First-principles data

Formula & Space group & System & Theory & Remark & Result \\
\hline
Zr dopant on the Hf site at the 180° (010) domain wall in orthorhombic Pca2_1 Hf0.5Zr0.5O2 & - & with the tetragonal pattern reversed and the polar layers in register, which is locally Pbca, cations ordered in planes that alternate along c, at +1% biaxial strain across the polar axis, charge 0, defect at (0, 0, 0) of the non-polar parent's cell, one defect per 53 Å² of wall & r2SCAN+rVV10 & not checked against measurements & binding energy to the wall (positive if they attract) 0.002 eV; size of its energy difference between the two domains 0.000 eV \\
vapor-phase SiHCl insertion into a bond of SiH(CH3)3 producing CH3Si(CH3)2SiH2Cl & - & - & PW6B95-D3(BJ)//ωB97X-D3(BJ) & the same calculation in ωB97M-V missed its lab check on activation energies & activation enthalpy at 298 K (from separated reactants, singlet path) -25.4 kJ/mol \\
amorphous 1:3:2 indium-gallium-zinc oxide & - & O atom (bonded to 1 In, 1 Ga and 1 Zn at 1.86 to 2.14 Å), quenched structure 5, no defects & LAK on r2SCAN geometries & such values missed their lab check; a learned potential made the glass & quadrupole coupling C_Q of ¹⁷O 5.06 MHz \\
dication [Hf(C6H5O2)(OH)(H2O)5]²⁺ in water & - & dodecahedral, singlet, ligand bound by 1 phenolic O and 1 phenolic OH, protonated at coordinated phenolic O; ligand, in any protonation state: catecholate & B3LYP-D4/C-PCM with no outer waters & - & O-H bond length of the most positive H 0.972 Å; zero-point energy 619.3 kJ/mol; coordination number of Hf 8 \\
low-density a-InGaZnO4 (ρ = 4.75 g/cm³) & - & O atom (bonded to 2 In and 1 Ga at 1.82 to 2.22 Å) (the higher in coupling of 2 such), quenched structure 2, no defects & r2SCAN with semicore states & such values missed their lab check; a learned potential made the glass & quadrupole coupling C_Q of ¹⁷O 5.43 MHz \\
chlorine at the coincidence-lattice interface of iridium (111) with the tantalum-terminated (0001) face of WC-type TaN & - & area per solute 1.02 nm², supercell with 16:13 surface cells, rotation angle 13.9°, in-plane strains in TaN of 2.7% and 2.7% & PBEsol & not checked against measurements; an idealized interface, with no sites tried inside the TaN & segregation energy from a substitutional site in bulk Ir (negative if bound) (most stable site) -1.30 eV \\
bare W(110) & - & reaction Mo(CO)6 → Mo(CO)6* (between the inhibitors) at a full inhibitor layer of isopropanol (bound by iPrOH → C3H7O* + ½ H2; 4.0 per nm²), 1.48 nm² cell & rev-vdW-DF2//r2SCAN+rVV10 & not checked against measurements; the inhibitors move aside, over an unknown barrier & reaction energy (from the separated reactants to the adsorbed products) -2.32 eV \\
β-Si3N4 & P63/m, #176 & defect pair of C incorporated on the N sublattice and C incorporated on the N sublattice, charge -1, spin 1/2, on the N site with 3 Si at a mean 1.73 Å and the N site with 3 Si at a mean 1.73 Å, about C3h symmetry, nucleus: Si with 4 N at 1.73 to 1.74 Å, 4.35 Å from the atom with the most spin, mean of 6 alike & HSE06 & this charge is never the stable one & net spin on the atom (in its Voronoi cell) 0.001 electrons \\
Ag_i near the a-HfO2/a-In3GaZn2O8 interface & - & 0.5 Å into the amorphous In3GaZn2O8 from interface 2, bonded to 4 O at charge +3, bonded to 3 O + 1 Zn at charge +1 & TASK & one site in one model; the glass itself may hold the carrier; includes a wider rearrangement of the stack; the same calculation in HSE06 missed its lab check & transition level above valence band of amorphous In3GaZn2O8 (+2/+1) 0.23 eV \\
Mo in place of one Ir atom 4.6 Å below the stepped Ir(211) surface & - & - & rev-vdW-DF2 & - & height of Mo above the clean surface's top atoms -4.59 Å; displacement of Mo from the lattice site 0.01 Å; distance from Mo to the nearest Ir 2.70 Å; Bader charge of Mo 1.07 e; largest displacement of a host atom 0.03 Å \\
the gas-phase reaction Al(vinyl)Cl2 → AlCl2 + vinyl & - & - & a collision-limit estimate on ωB97M(2)//PBE0-D3(BJ) & not checked against measurements & log10 of an upper bound on the high-pressure rate constant in s⁻¹ (200 °C) -23.9; log10 of an upper bound on the high-pressure rate constant in s⁻¹ (300 °C) -16.4; log10 of an upper bound on the high-pressure rate constant in s⁻¹ (400 °C) -11.2 \\
zircon (ZrSiO4) & - & interstitial As diffusion, path: the lowest for long-range travel along one line, charge -1 & PBEsol & a rival form or path lies close; not checked against measurements & lowest principal value of the saddle's elastic dipole less the ground state's orientation average (positive if it expands the crystal) -0.9 eV; middle principal value of the saddle's elastic dipole less the ground state's orientation average (positive if it expands the crystal) 0.4 eV; highest principal value of the saddle's elastic dipole less the ground state's orientation average (positive if it expands the crystal) 6.2 eV \\
amorphous 2:1:1 indium-gallium-zinc oxide & - & O atom (bonded to 2 In and 1 Ga; 2.68 Å from the defect) at interstitial H (charge -1; as a hydroxyl; nearest metals In at 2.5 Å, Zn at 2.5 Å, In at 2.6 Å, In at 2.6 Å and Zn at 2.7 Å) & LAK on r2SCAN geometries & such values missed their lab check; a learned potential made the glass; metals trap two of the electrons, and in HSE06 such forms are almost never as stable as charge +1 & quadrupole coupling C_Q of ¹⁷O 5.30 MHz \\
wurtzite Al0.75Sc0.25N with Si on 8.33% of the cation sites and C on 8.33% of the anion sites & - & stress-free, one quasi-random Al32Sc12Si4C4N44 cell, single domain & r2SCAN & the same calculation in r2SCAN+rVV10 missed its lab check & piezoelectric constant d33 14.9 pm/V; piezoelectric constant d31 -5.3 pm/V; piezoelectric constant d15 -2.0 pm/V; piezoelectric constant d33,f of a clamped film (along c) 9.51 pm/V \\
HfSiO4 & I41/amd, #141 & H interstitial, charge 0, spin 1/2, about C2 symmetry, nucleus: O with 1 Si at 1.64 Å and 2 Hf at 2.14 to 2.21 Å, 2.04 Å from the atom with the most spin, mean of 2 alike & DD-PBE0 on HSE06 geometries & this charge is never the stable one; the sign means little, as η is near 1 & quadrupole coupling eQVzz/h of ¹⁷O -2.85 MHz \\
wurtzite AlN co-doped with Li (12.5% of cation sites) and Si (25% of cation sites) & - & unstressed, disorder represented by a single Al30Si12Li6N48 quasirandom cell & r2SCAN+rVV10 & - & density 3.197 g/cm³; effective polar phonon frequency (perpendicular to c) 659 cm-1; effective polar phonon frequency (along c) 608 cm-1 \\